Computed values

Fᵢ-Hᵢ in diamond-cubic Ge [Fd3̄m] (at the measured lattice, charge 0, C3v symmetry, atom: the defect's H, with 2 Ge as neighbours) was studied in DFT (r2SCAN) (remark: the structure may be metastable in r2SCAN), where its Ge–H–Ge bond angle equals 180 degrees.